* clean Ru(0001), (cyclopentadienyl)tris(dimethylamido)hafnium adsorbed on a full inhibitor layer of N,N-dimethylaniline (bound by PhNMe2 → C8H10N* + ½ H2; 1.9 per nm²), 1.57 nm² of surface per supercell: transition-state theory on r2SCAN+rVV10 (remark: not checked against measurements; with estimated vibrations) activation energy for molecular desorption from the Arrhenius equation at 250 °C 0.75 eV, log10 of the attempt frequency for molecular desorption in s⁻¹ at 250 °C 19.1, log10[k_des,mol (s⁻¹)] at 150 °C 10.1, log10[k_des,mol (s⁻¹)] at 250 °C 11.9, log10[k_des,mol (s⁻¹)] at 350 °C 13.0
* wurtzite ZnO containing 25 at.% cadmium relative to total cations, (0001) film, in-plane biaxial strain -2%, a single quasi-random Zn36Cd12O48 configuration: LDA (remark: the same calculation in r2SCAN+rVV10 missed its lab check; the gap is narrow, which makes responses unsure) optical dielectric constant normal to the c-axis 6.67, electronic contribution-only relative permittivity ε∞,33, 3 ∥ c 6.51
* diamond-cubic Ge (Fd-3m), Ag on Ge's site, net spin 2 μB at charge -1 and 1 μB at charge -2: r2SCAN (remark: the spin is unsure) ΔQ (-1/-2) 1.96 amu^½ Å, ΔR_max between charge states -1 and -2 0.07 angstrom
* a-SiO2 (4.1 OH/nm²), C atom (in C4H12N, which has no bond to the surface; bonded to 3 H and C; 2.6 Å above the adsorbate-free surface's top heavy atom) of reacted HNEt2 (turned into C4H12N (with H from the slab, with no bond to the surface)), adsorbed at a surface density of 0.69 × 10¹⁴ per cm²: PBEsol ΔSCF on r2SCAN+rVV10 geometries (remark: not checked against measurements; one small patch, and a learned potential made the glass; the surface is metastable, as it has a lower form; other products may be lower) core-level C 1s binding-energy shift (relative to C bonded to 3 H and C in gaseous HNEt2) 0.70 eV
* a-Al2O3 (7.2 OH/nm²), reaction Ru(cymene)(chd) → Ru(cymene)* + chd (Ru(cymene)(chd) = (1,3-cyclohexadiene)(p-cymene)ruthenium), 1.11 nm² of surface per supercell: optB88-vdW//r2SCAN+rVV10 (remark: not checked against measurements; one patch of a glass that a learned potential made; other bonds change too; the adsorbed product is no minimum; the slab has a lower form) energy of desorption of the volatile product 1.06 eV
* gas-phase ion-pair formation e⁻ + ZrEt4 → ZrEt3⁺ (rearranged) + C2H5⁻ + e⁻: ωB97M-V//ωB97X-D3(BJ) (remark: not checked against measurements) thermochemical reaction threshold ΔE(0 K) 8.11 eV
* dissociative ionization of gas-phase BF3(OH2) by electron impact to give BF2(OH2)⁺ + F + 2e⁻: r2SCAN-D4//ωB97X-D3(BJ) (remark: not checked against measurements) thermochemical reaction threshold ΔE(0 K) 13.08 eV
* wurtzite AlN containing 16.7 at.% scandium relative to total cations, Al40Sc8N48 SQS (one configuration), (0001) film strained biaxially by +2%, homogeneous +P to -P or reverse switching through the layered hexagonal structure: r2SCAN+rVV10 transition-state cell volume normalized per cation site 19.82 Å3, (c/a)_TS 1.341, calculated E_gap (at the transition state) 2.39 eV
* amorphous InGaZnO4, O atom (bonded to 1 In and 2 Ga; 2.70 Å from the defect) at interstitial H (charge -1; as H on metal; nearest metals Ga at 1.8 Å, In at 1.9 Å, Ga at 2.7 Å, Zn at 3.0 Å and In at 3.1 Å): r2SCAN (remark: not checked against measurements; a learned potential made the glass; usually not the lowest form at this charge; without the cell's charged background, about 0.2 eV higher per unit of positive charge; with the core hole its sign may differ) initial-state oxygen 1s core-electron binding energy minus its mean value in the film without defects -0.21 eV, O 1s binding energy shift without final-state effects, relative to the same atom in the absence of the defect -0.21 eV
* gas-phase reaction InMe2(O2CH) → InHMe2 + CO2: r2SCAN-D4//PBE0-D3(BJ) (remark: not checked against measurements) ΔH‡_298K for a single step 132.7 kJ mol⁻¹
* dissociative ionization of gas-phase SO2Cl2 by electron impact to give SO2Cl⁺ + Cl + 2e⁻: ωB97M-V//ωB97X-D3(BJ) (remark: not checked against measurements) thermochemical reaction threshold ΔE(0 K) 12.47 eV
* amorphous mixed oxide of indium, gallium and zinc in the atomic proportions 3:1:2, In atom (bonded to 5 O; 3.78 Å from the defect) at an O vacancy (charge +2; the missing O was bonded to 3 In; nearest metals In at 2.1 Å, In at 2.2 Å, In at 2.6 Å, In at 2.7 Å and Zn at 3.6 Å): HSE06 on r2SCAN geometries (remark: such values missed their lab check, which had only other elements; a learned potential made the glass; the sign means little, as η is near 1) ¹¹⁵In nuclear quadrupole coupling constant (C_Q) -88 MHz
* aqueous cleavage of the Si-N bond of Si(NH2)2(OH)-NHSiH3 (a cluster model of silicon nitride) by acetic acid, 3 extra explicit H2O, [etchant] = 1 M, associative alternative to the lowest pathway found: ωB97M-V/C-PCM//B3LYP-D4 (remark: this method missed its lab check; ωB97M-V's Si-N barriers are far below those from measured etch rates) overall free-energy barrier ΔG‡ (25 °C, largest climb from the reactants or any earlier minimum) 61.8 kJ mol⁻¹
* the reaction SiCl2CH2CHCH2* → SiClCH2CHCH2* + Cl* on Ni/Si-terminated NiSi(111): harmonic transition-state theory on optB88-vdW//rev-vdW-DF2 (remark: the same calculation in rev-vdW-DF2 missed its lab check on barriers) log10(k1/s⁻¹), forward step, T = 200 °C 11.2, log10(k1/s⁻¹), forward step, T = 300 °C 11.5, log10(k1/s⁻¹), forward step, T = 400 °C 11.7
* ferroelectric lithium tantalate (R3c), substitutional molybdenum on the lithium site: r2SCAN with HSE06 band edges (remark: less sure for a partly filled d or f shell; an unsure finite-size correction; the host's gap is unsure) (4+/5+) defect level above the top of the valence band 2.53 eV, (4+/5+) defect level below the bottom of the conduction band 2.91 eV, (3+/4+) defect level above the top of the valence band 2.80 eV, (3+/4+) defect level below the bottom of the conduction band 2.63 eV
* β-gallium oxide, substitutional nitrogen on the oxygen site, charge 0, spin 1/2, on the O site with 3 Ga at a mean 1.87 Å, about Cs symmetry, nucleus: N with 3 Ga at 1.88 to 1.96 Å, part of the defect and with the most spin: HSE06 PAW-sphere p spin population of the atom 0.574 electrons
* B absorbed interstitially just under the Al-terminated Al3Ta(110) surface, energetically most favourable site 2.15–5 Å into the slab, at 1.4 B atoms per square nanometre: RPBE on rescaled rev-vdW-DF2 geometries (remark: the same calculation in rev-vdW-DF2 missed its lab check on pure metals) energy change on absorbing one boron atom from BH3 gas, leaving 3/2 H2 in the gas phase (negative if energy is released) 0.42 eV, energy relative to the adsorbed state B* -0.38 eV
* (010) surface of YF3, reaction Y(C2H5)* + 2 F* → Y vacancy + YF2(C2H5)(g) at a top Y atom (originally bonded to 8 F), periodic surface cell, 1.66 nm² in area: r2SCAN+rVV10 (remark: not checked against measurements) energy to desorb the etch product 6.35 eV
* antipolar Pbca phase of Hf0.5Zr0.5O2 with Gd substituted on 6.25% of the cation sites and 1.56% of the O sites vacant for charge compensation, fully relaxed, single Hf15Zr15Gd2O63 SQS: PBEsol (remark: not checked against measurements) shortest edge length of the pseudo-cubic unit cell 5.027 angstrom, bpc (apc ≤ bpc ≤ cpc) 5.090 angstrom, largest of the three pseudocubic cell lengths 5.250 angstrom
* aqueous conversion of [Cd(C5H7O2)(H2O)5]⁺ (pentagonal bipyramidal, singlet, ligand bound by 2 carbonyl O) to [Cd(C5H7O2)(H2O)3]⁺ (trigonal bipyramidal, singlet, ligand bound by 2 carbonyl O), balanced by liquid water; ligand, in any protonation state: acetylacetonate: PBE0-D3(BJ)/SMD//B3LYP-D4 with no outer waters (remark: not checked against measurements) Gibbs energy change under standard-state conditions at 25 °C -17.2 kJ mol⁻¹
* Pbcn-phase Hf0.5Zr0.5O2 with Sn substituting 18.8% of the cations, fully relaxed, single Hf13Zr13Sn6O64 SQS: r2SCAN+rVV10 (remark: not checked against measurements) shortest edge length of the pseudo-cubic unit cell 4.923 angstrom, bpc (apc ≤ bpc ≤ cpc) 5.202 angstrom, largest of the three pseudocubic cell lengths 5.690 angstrom
* product complex (PC) for the ligand exchange NbCl5(g) + AlH3(g) → NbHCl4(g) + AlH2Cl(g), multiplicity: singlet: ωB97X-D3(BJ) entropy change from the isolated reactants at 298 K and 1 bar -132.5 J/(mol K), Nb–Al bond length (additional bond between the reactants) 3.02 angstrom, Nb–Al Mayer BO (additional inter-reactant bond) 0.27, Nb–H bond length (additional bond between the reactants) 1.86 angstrom, Nb–H Mayer BO (additional inter-reactant bond) 0.52, Cl–Al bond length (additional bond between the reactants) 2.23 angstrom
* amorphous Ga-Zn oxide (Ga:Zn = 1:1), Zn atom (bonded to 4 O at 1.93 to 2.03 Å), defect-free, quenched sample 1: r2SCAN with semicore states (remark: such values missed their lab check; a learned potential made the glass) nuclear quadrupole coupling constant C_Q of ⁶⁷Zn -11.4 MHz
* product adduct of SiF(OCH3)2(CH2CH2CH3) and Si(OCH3)(OSiH3)3 resulting from the gas-phase reaction between Si(OCH3)3(CH2CH2CH3) and SiF(OSiH3)3, singlet; second reactant: a molecular model of a fluoride; surface modeled: silica: ωB97X-D3(BJ) entropy change from the isolated reactants at 298 K and 1 bar -189.8 J/(mol K), overall charge on the first reactant's atoms by Hirshfeld (stockholder) partitioning 0.11 e